Simulation summary

β-Ga2O3 (space group C2/m), C on O's site next to Ge on Ga's site, charge 0, spin 1/2, on the Ga site with 4 O at a mean 1.84 Å and the O site with 3 Ga at a mean 1.87 Å, about C1 symmetry, nucleus: Ga with 1 C at 1.93 Å and 5 O at 1.97 to 2.20 Å, 1.93 Å from the atom with the most spin by r2SCAN on HSE06 geometries (remark: the isotropic part lacks core polarization; in a test radical the isotropic part was over 25% off the all-electron value) => ⁶⁹Ga isotropic hyperfine coupling -205 MHz, ⁶⁹Ga anisotropic hyperfine parameter b (A∥ = a + 2b) 4.84 MHz
GaN, S_N–V_Ga pair, charge +1, spin 3/2, about C3v symmetry, nucleus: Ga with 4 N at 1.93 to 1.94 Å, 1.94 Å from the atom with the most spin, mean of 3 alike by DFT-HSE06 (remark: the ground state is unsure; the isotropic part lacks core polarization) => ⁶⁹Ga isotropic hyperfine coupling -32.6 MHz, ⁶⁹Ga anisotropic hyperfine parameter b (A∥ = a + 2b) 1.29 MHz